[HSE06 hybrid DFT] an interstitial O2 molecule in amorphous In-Ga-Zn oxide (In:Ga:Zn = 1:4:1) (remark: a learned potential made the glass; not checked against measurements, and a related check on crystals missed): SD of ε(0/-2) over sites next to voids = 0.22 eV, SD of ε(0/-1) over sites next to voids = 0.35 eV, SD of ε(-1/-2) over sites next to voids = 0.29 eV